Simulation summary

## baddeleyite (ZrO2), point defect Ru_Zr, charge -1, spin 1/2, about C1 symmetry, nucleus: Zr with 7 O at 2.05 to 2.27 Å, 3.17 Å from the atom with the most spin
r2SCAN on HSE06 geometries results
remark: hardly checked against measurements for such a metal; the isotropic part is numerically unsure by about 3 MHz; the isotropic part lacks core polarization; in a test radical the isotropic part was over 25% off the all-electron value
isotropic ⁹¹Zr hyperfine coupling a: -11.9 MHz